Simulation summary

We ran r2SCAN on YPu$_{5}$P$_{6}$ in C2/m and found that its density of electronic states at ε$_{F}$ is 0.88 per eV per atom.
We ran r2SCAN on Sr$_{2}$Pd$_{3}$AuAl$_{4}$ in P$\bar{4}$m2 and found that its D(E$_{F}$) with spin-orbit interaction is 0.51 per eV per atom.
We ran r2SCAN on MgHfZn$_{11}$ in C2/m and found that its λ$_{dip}$ (reflectance) is 720 nm and its R at the reflectance dip is 59 %.
We ran r²SCAN+rVV10 on K$_{2}$NdHoTe$_{4}$ in P2/m and found that its E(VB) − E(VB−1) is 0.00 eV.